Computed values

[r2SCAN+rVV10] OH/H-terminated Si(100)-(2×1) (one of each per dimer, all OH on the same side of the dimer row), reaction O-H* + AlCl3 → O-AlCl2* + HCl (first ligand exchange), 1.18 nm² cell: d_Al–O (newly formed bond, final state) = 1.72 Å